Calculated properties

Q: What does PBEsol on HSE06 bands with spin–orbit coupling give for AlSiCN [No. 156] (uniaxial strain ∥ [11-20]: -0.8%) (remark: doubtful)?
A: The μp (⊥ stress, avg., 300 K) is 55.29 cm2/V·s.

Task: estimate the WC result for Ta2O3 [No. 15].
Answer: near-Fermi-level density of states (DOS, window half-width ≈ 0.2 eV) 0.220 states/eV per atom